rock salt CrN was studied in PET-OMat, harmonic, on a structure that the potential relaxed and DFT didn't, where its ωTO(Γ) equals 190 cm-1.

ferroelectric Bi2Nb2O9Sr was studied in revPBE+D3 (remark: the highest polar mode's), where its ωTO(Γ) equals 864 cm-1.

CsCl-type CsI was studied in MS2, where its ωTO(Γ) equals 54.7 cm-1. When it is measured, the zone-centre TO phonon is 64.2 cm⁻¹ (CsCl type, infrared absorption).

Within r2SCANh, B1 MnO is found to have an ωTO(Γ) of 255 cm-1. In the lab, it shows a zone-centre TO phonon of 262 cm⁻¹ (main resonance of two-oscillator fit, IR reflectivity oscillator fit).

mercury chromium sulfide (HgCr2S4) in Fd-3m was studied in HSE06+D3 (remark: D3 may have made this false; the highest polar mode's), where its ωTO(Γ) equals 386 cm-1.

rock salt EuS in Fm-3m was studied in r2SCAN+rVV10, where its ωTO(Γ) equals 206 cm-1. In experiments on it, the zone-centre TO phonon is 186.5 cm⁻¹ (cubic, 2 K, IR measurement).

Within DFT-PBEsol, w-AlN (remark: the highest polar mode's) is found to have an ωTO(Γ) of 662 cm-1. Measurements on it find a zone-centre TO phonon of 672 cm⁻¹ (wurtzite, E1 (E perpendicular to c)).

Within HSE06+D3, lithium fluoride (LiF) in Fm-3m is found to have an ωTO(Γ) of 337 cm-1. Experiment gives it a zone-centre TO phonon of 306 cm⁻¹ (NaCl type, infrared absorption).

Within vdW-DF3-opt2, bunsenite (NiO) is found to have an ωTO(Γ) of 356 cm-1. In experiments on it, the zone-centre TO phonon is 401 cm⁻¹ (NaCl type).

tetragonal Na3SbS4 in P-421c was studied in revPBE+D3 (remark: the highest polar mode's), where its ωTO(Γ) equals 385 cm-1.

B1 BaO was studied in HSE06+D3, where its ωTO(Γ) equals 119 cm-1. When it is measured, the zone-centre TO phonon is 132 cm⁻¹ (cubic).

Within r2SCAN+D3, InTe-II is found to have an ωTO(Γ) of 88.1 cm-1.

Within optB88-vdW, rock salt CoO (remark: the mean of the levels into which its lower symmetry splits it) is found to have an ωTO(Γ) of 358 cm-1. Experiment gives it a zone-centre TO phonon of 349 cm⁻¹ (infrared).

Within RPBE, tantalum nitride (Ta3N5) in Cmcm (remark: the highest polar mode's) is found to have an ωTO(Γ) of 808 cm-1.

gadolinium iron oxide (GdFeO3) in Pnma was studied in r2SCAN+D4 (remark: the highest polar mode's), where its ωTO(Γ) equals 540 cm-1.

rock salt LaS in Fm-3m was studied in rev-vdW-DF2, where its ωTO(Γ) equals 264 cm-1.

alpha-CaF2 was studied in DFT-PBEsol, where its ωTO(Γ) equals 249 cm-1. When it is measured, the zone-centre TO phonon is 272 cm⁻¹ (fluorite, 100 K).

Within DFT-HSE06, K3S4Sb in Cmc21 (remark: the highest polar mode's) is found to have an ωTO(Γ) of 386 cm-1.

cubic perovskite CoF3K was studied in PBE+U (remark: the highest polar mode's), where its ωTO(Γ) equals 204 cm-1.

YAG (Y3Al5O12) in Ia-3d was studied in DFT (LDA) (remark: the highest polar mode's), where its ωTO(Γ) equals 795 cm-1.

Within rVV10, cubic BaO3Zr (remark: the highest polar mode's) is found to have an ωTO(Γ) of 491 cm-1.

diamond-cubic Ge in Fd-3m was studied in r2SCANh, where its ωTO(Γ) equals 303 cm-1 and its wavenumber of the LO mode at the zone centre equals 303 cm-1. As measured, it has a zone-centre TO phonon of 301 cm⁻¹ (300 K) and a zone-centre LO phonon of 300 cm⁻¹ (diamond, degenerate with TO).

Within DFT-r2SCAN, zinc-blende GaSb in F-43m is found to have an ωTO(Γ) of 223 cm-1. Experiment gives it a zone-centre TO phonon of 6.92 THz (cubic).

Within DFT (LDA), zincite (OZn) (remark: the highest polar mode's) is found to have an ωTO(Γ) of 410 cm-1. Measurements on it find a zone-centre TO phonon of 380 cm⁻¹ (wurtzite, A1, bulk sample, Raman spectroscopy).